DFT results

* Nb<sub>3</sub>Ir (space group Pm-3n), Nb<sub>Ir</sub><sup>0</sup> defect, 32-atom supercell, Nb-rich conditions: SCAN (remark: doubtful: it includes the strain energy of another functional's geometry) formation energy E<sub>f</sub> 0.27 eV
* ScNi<sub>2</sub> (space group Fd-3m), Ni<sub>Sc</sub><sup>0</sup> defect, 24-atom supercell, Ni-rich conditions: DFT (PBEsol) formation energy E<sub>f</sub> -0.55 eV
* ordered Sn<sub>0.25</sub>Ge<sub>0.25</sub>Si<sub>0.5</sub>O<sub>2</sub> (space group Cmmm), V<sub>O</sub><sup>0</sup> defect (next to 1 O, 2 Si and 1 Sn), 24-atom simulation cell, with respect to the elemental phases: r2SCAN meta-GGA formation energy E<sub>f</sub> 4.15 eV
* Li<sub>2</sub>ScAg<sub>2</sub> (space group C2/m), V<sub>Sc</sub><sup>0</sup> defect, 30-atom simulation cell, with respect to the elemental phases: DFT (PBE) (remark: doubtful: it includes the strain energy of another functional's geometry) formation energy E<sub>f</sub> 0.84 eV
* ordered W<sub>0.5</sub>Mo<sub>0.5</sub>Si<sub>2</sub> (space group P4/mmm), Si<sub>Mo</sub><sup>0</sup> defect, 24-atom simulation cell, with respect to the elemental phases: PW91 (remark: doubtful: it includes the strain energy of another functional's geometry) formation energy E<sub>f</sub> 5.35 eV
* cubic indium monoarsenide (space group F-43m), In<sub>i</sub><sup>0</sup> defect, 32-atom supercell, In-rich conditions: AM05 (remark: doubtful: it includes the strain energy of another functional's geometry) formation energy E<sub>f</sub> 2.55 eV
* Ca<sub>3</sub>Ag<sub>3</sub>P<sub>2</sub>As (space group P3), Ag<sub>i</sub><sup>0</sup> defect, 27-atom simulation cell, with respect to the elemental phases: PET-MAD-S 1.6 (machine-learned potential) formation energy E<sub>f</sub> 2.95 eV
* ordered Ga<sub>0.5</sub>Al<sub>0.5</sub>As<sub>0.5</sub>Sb<sub>0.5</sub> (space group R3m), Al<sub>As</sub><sup>0</sup> defect, 28-atom simulation cell, with respect to the elemental phases: PW91 (remark: doubtful: it includes the strain energy of another functional's geometry) formation energy E<sub>f</sub> 2.64 eV
* ordered Hf<sub>0.5</sub>Ti<sub>0.5</sub>MoSi<sub>2</sub> (space group Pm), Hf<sub>Ti</sub><sup>0</sup> defect, 32-atom simulation cell, with respect to the elemental phases: r2SCAN meta-GGA (remark: doubtful: the cells may differ in a second way, such as a distortion that only some of them made, so their differences needn't come from the stated change) formation energy E<sub>f</sub> -0.07 eV
* Hf<sub>4</sub>CNS<sub>2</sub> (space group P-3m1), B<sub>i</sub><sup>0</sup> defect, 32-atom simulation cell, with respect to the elemental phases: SevenNet-l3i5 (machine-learned potential) formation energy E<sub>f</sub> 1.61 eV
* LuTlSe<sub>2</sub> (space group R-3m), Cu<sub>i</sub><sup>0</sup> defect, 28-atom simulation cell, with respect to the elemental phases: DFT (PBEsol) formation energy E<sub>f</sub> 1.76 eV
* diindium trioxide (In<sub>2</sub>O<sub>3</sub>) (space group R3m), V<sub>O</sub><sup>0</sup> defect (site 2 of 3), 35-atom supercell, O-rich conditions: r2SCAN meta-GGA formation energy E<sub>f</sub> 3.54 eV
* In3Al2P2As3 (space group Cm), neutral As vacancy (site 2 of 3), 30-atom cell, from the pure elements: r²SCAN+D4 (remark: doubtful: it includes the strain energy of another functional's geometry) formation energy E<sub>f</sub> 4.27 eV
* YNbO4 (space group P2/c), neutral Y interstitial, 24-atom cell, from the pure elements: DFT (PBE) (remark: doubtful: it includes the strain energy of another functional's geometry) formation energy E<sub>f</sub> 3.47 eV
* TiNi<sub>6</sub>Al (space group P4/mmm), V<sub>Ti</sub><sup>0</sup> defect, 32-atom simulation cell, with respect to the elemental phases: DFT (PBE) formation energy E<sub>f</sub> 4.10 eV
* boron nitride (BN) (space group Cmc2<sub>1</sub>), B<sub>i</sub><sup>0</sup> defect, in-plane strain: +1% biaxial, plane: (11-20), cell size: 32 atoms, μ_N at the N-rich limit: DFT (PBEsol) formation energy E<sub>f</sub> 13.75 eV
* Sc<sub>3</sub>C<sub>2</sub>F (space group P-3m1), V<sub>Sc</sub><sup>0</sup> defect (6-fold site), 24-atom simulation cell, with respect to the elemental phases: r2SCAN meta-GGA formation energy E<sub>f</sub> 8.87 eV
* ordered AlP<sub>0.5</sub>Sb<sub>0.5</sub> (space group R3m), F<sub>i</sub><sup>0</sup> defect, 28-atom simulation cell, with respect to the elemental phases: DFT (PBEsol) formation energy E<sub>f</sub> -3.35 eV
* NbW<sub>2</sub>MoSe<sub>8</sub> (space group Pmm2), V<sub>W</sub><sup>0</sup> defect (site 1 of 2), 24-atom simulation cell, with respect to the elemental phases: PBE+D3(BJ) formation energy E<sub>f</sub> 4.87 eV
* ordered Sn<sub>0.5</sub>Ge<sub>2</sub>Si<sub>0.5</sub>N<sub>4</sub> (space group Pm), Cu<sub>i</sub><sup>0</sup> defect, 28-atom simulation cell, with respect to the elemental phases: DFT (PBE) (remark: doubtful: it includes the strain energy of another functional's geometry) formation energy E<sub>f</sub> 2.41 eV
* Cu<sub>2</sub>OSe (space group P-4m2), Se<sub>i</sub><sup>0</sup> defect, 32-atom simulation cell, with respect to the elemental phases: SevenNet-0 (machine-learned potential) formation energy E<sub>f</sub> 0.69 eV
* HfTaCN (space group R3m), Hf<sub>Ta</sub><sup>0</sup> defect, 28-atom simulation cell, with respect to the elemental phases: DFT-LDA (remark: doubtful: it includes the strain energy of another functional's geometry) formation energy E<sub>f</sub> -1.23 eV
* TiSnS3Se (space group P3m1), neutral Se vacancy, 24-atom cell, from the pure elements: PBE+D3(BJ) formation energy E<sub>f</sub> 1.21 eV
* Li<sub>3</sub>In (space group I4/mmm), V<sub>Li</sub><sup>0</sup> defect (site 2 of 2), 32-atom supercell, Li-rich conditions: r2SCAN meta-GGA formation energy E<sub>f</sub> 1.02 eV
* Na<sub>2</sub>CoAlO<sub>4</sub> (space group C2/m), V<sub>Co</sub><sup>0</sup> defect, 32-atom simulation cell, with respect to the elemental phases: revPBE (remark: doubtful: it includes the strain energy of another functional's geometry) formation energy E<sub>f</sub> 3.54 eV
* Hf<sub>4</sub>CN<sub>3</sub> (space group Cmmm), V<sub>C</sub><sup>0</sup> defect, 32-atom simulation cell, with respect to the elemental phases: SevenNet-l3i5 (machine-learned potential) formation energy E<sub>f</sub> 2.15 eV
* Heusler Ru<sub>2</sub>FeSn, V<sub>Ru</sub><sup>0</sup> defect, 32-atom simulation cell, with respect to the elemental phases: MACE-MPA-0 (machine-learned potential) formation energy E<sub>f</sub> 0.58 eV
* dipotassium selenide (K<sub>2</sub>Se) (space group I4/mmm), Se<sub>K</sub><sup>0</sup> defect, in-plane strain: +1.5% biaxial, plane: (001), cell size: 24 atoms, μ_K at the K-rich limit: DFT-LDA (remark: doubtful: it includes the strain energy of another functional's geometry) formation energy E<sub>f</sub> 5.95 eV
* Ti5Ge3 (space group P63/mcm), neutral Ti interstitial, 32-atom cell, Ti-rich: optB88-vdW (remark: doubtful: it includes the strain energy of another functional's geometry) formation energy E<sub>f</sub> 2.08 eV
* InBP<sub>2</sub> (space group R3m), P<sub>B</sub><sup>0</sup> defect, 28-atom simulation cell, with respect to the elemental phases: r²SCAN+D3(BJ) (remark: doubtful: it includes the strain energy of another functional's geometry) formation energy E<sub>f</sub> 0.55 eV
* Ti<sub>3</sub>CN<sub>2</sub> (space group P-3m1), C<sub>i</sub><sup>0</sup> defect, 24-atom simulation cell, with respect to the elemental phases: SCAN (remark: doubtful: it includes the strain energy of another functional's geometry) formation energy E<sub>f</sub> 6.33 eV
* ordered Mg<sub>0.75</sub>Zn<sub>0.25</sub>O (space group Pm-3m), V<sub>Mg</sub><sup>0</sup> defect, 32-atom simulation cell, with respect to the elemental phases: PET-OMat-S (machine-learned potential) formation energy E<sub>f</sub> 7.38 eV